Calculated properties

crystal & space group & system & functional & remark & ionization potential (IP) [eV] & experiment \\
\hline
ordered Cs0.5K0.5NaTe & P-3m1, No. 164 & (10-10) slab, t_film = 9.3 Å & HSE12 & - & 4.41 & - \\
Zn5Se2Te3 & Imm2 & (100) surface, 8.3 Å film & PBEsol & - & 5.38 & - \\
PdSe6I2 & P-1, No. 2 & two-dimensional structure, 2 layers thick & HSE06+D3 & - & 6.26 & - \\
ordered Sn0.5Ge0.5Se0.5Te0.5 & R3m, No. 160 & (11-20) slab, t_film = 6.3 Å & HSE06@PBE & - & 5.00 & - \\
AuCuSeS3 & P21/m & (001) surface, 22.9 Å film & HSE06 & - & 5.64 & - \\
ordered Mg0.5Cd0.25Zn0.25Se & P3m1, No. 156 & (11-20) slab, t_film = 10.4 Å & r2SCAN & - & 6.07 & - \\
SrO3 & Aea2, No. 41 & (010) slab, t_film = 12.9 Å & optB88-vdW & - & 4.57 & - \\
NiC4N2H8O4 & C2/m & sheet, 1 layer & HSEsol & - & 6.56 & - \\
β-RbSiH3 & - & (001) slab, t_film = 13.2 Å & TASK & - & 4.44 & - \\
MgCdZn4O6 & C2/m, No. 12 & (100) slab, t_film = 6.5 Å & WC & - & 5.43 & - \\
GeSiC & I41md, No. 109 & (110) slab, t_film = 4.7 Å & r2SCAN & - & 3.89 & - \\
GaAs & P42/mnm, No. 136 & (100) slab, t_film = 10.4 Å & PBEsol+D3(BJ) & - & 5.08 & GaAs (F-43m): ionisation energy = 5.23 eV ((100) face, c(4x4) reconstructed surface, UPS) \\
TiMn2S6 & - & neutral missing Mn atom in a sheet, calculated in a cell of 27 atoms & HISS & doubtful & 6.39 & - \\
MgCd2SSe2 & Cmc21, No. 36 & (010) slab, t_film = 10.9 Å & TASK & - & 6.20 & - \\
InB3N4 & P3m1, No. 156 & (11-20) slab, t_film = 6.9 Å & r2SCAN & - & 5.02 & - \\
Li2TlCl3 & Immm, No. 71 & (010) slab, t_film = 5.1 Å & vdW-DF-C09 & - & 6.80 & - \\
Hf3N4 & C2/m, No. 12 & (001) slab, t_film = 16.2 Å & TM & - & 5.24 & - \\
CdHg2Te3 & I-4m2 & (100) surface, 9.2 Å film & HISS & - & 5.72 & - \\
MgZn2S3 & Cmc21 & (100) surface, 11.6 Å film & PBEsol & - & 6.48 & - \\
ordered K0.5Li0.5CuBr2 & I222, No. 23 & (001) slab, t_film = 8.3 Å & PBEsol+D3(BJ) & - & 5.48 & - \\
SrHN & I4mm, No. 107 & (100) slab, t_film = 9.4 Å & r2SCAN & - & 1.97 & - \\
KInSbH & R3m, No. 160 & (11-20) slab, t_film = 9.1 Å & PBEsol & - & 4.05 & - \\
PtS2 & - & two-dimensional structure & mBEEF & - & 6.86 & - \\
ScVO3 & R-3, No. 148 & (11-20) slab, t_film = 10.3 Å & r2SCAN & - & 3.94 & - \\
CdGeBr4 & C2/m, No. 12 & two-dimensional structure, 1L nanosheet & rev-vdW-DF2 & - & 6.71 & - \\
YAsO & Imm2, No. 44 & (100) slab, t_film = 3.9 Å & PBEsol & - & 4.09 & - \\
Sn3S2Se4 & C2/m, No. 12 & two-dimensional structure, 1L nanosheet & LDA & - & 6.20 & - \\
Ag2TeI6 & - & two-dimensional structure & HSE06 & - & 6.60 & - \\
Ba3MoO6 & C2/m, No. 12 & (010) slab, t_film = 9.1 Å & HISS & doubtful: the cells may differ in a second way, such as a distortion that only some of them made, so their differences needn't come from the stated change & 6.11 & - \\
LaAl3O6 & C2/c, No. 15 & (001) slab, t_film = 5.4 Å & MS1 & - & 5.43 & - \\
LaCoPoO6 & P312, No. 149 & (11-20) slab, t_film = 5.2 Å & optPBE-vdW & - & 6.10 & - \\
BaPtTeO6 & P312, No. 149 & (11-20) slab, t_film = 7.9 Å & PBEsol & doubtful: the cells may differ in a second way, such as a distortion that only some of them made, so their differences needn't come from the stated change & 5.64 & - \\